SbFeO3 in R3m, no. 160; PBE+U; largest atomic spin magnetic moment 4.244 Bohr magnetons
ordered Ba0.5Ca0.5HfO3 in Amm2, no. 38; DFT (PBEsol) (remark: doubtful); direction-averaged hole mass mh (harmonic mean) 2.041 m0
ScCuCs2Br6 in P4/mmm, no. 123; PET-OMAD-S (machine-learned potential); incompressibility 20 GPa
Ta3HfSi3Ge in Pm, no. 6; MACE-MPA-0 (machine-learned potential); polycrystalline shear modulus in the Voigt-Reuss-Hill approximation 87.21 GPa; polycrystalline Young's modulus (Hill) 224.9 GPa; Poisson's ratio (Voigt–Reuss–Hill average) 0.289; longitudinal sound velocity vl (polycrystalline) 5.068 km s⁻¹; transverse wave speed cT in a polycrystalline solid 2.759 km s⁻¹; θD from elastic constants 364.3 K
ordered W0.75Mo0.25Te2 in Pm, no. 6, +0.75% uniaxial strain along [001]; PBE+D3(BJ); maximum distance from Te to its first-shell neighbors 2.817 Å; mean strain normal to the load axis -0.119 %
Bi3SbSe6, nanosheet; DFT-LDA; valence band maximum below the vacuum level 5.96 eV
WTaTiN3 in Pm, no. 6; MACE-MPA-0 (machine-learned potential); average volume per atom 10.2 Å³ per atom
InAlBi2 in R3m, +1.6% biaxial strain in the (0001) plane; DFT (PBEsol); length of lattice vector a 4.688 Å; c lattice constant 22.35 Å; D_calc 6.554 g/cm³; mean distance to the closest neighbouring atom 2.800 Å; smallest first-neighbour distance of indium 2.887 Å; maximum distance from In to its first-shell neighbors 2.904 Å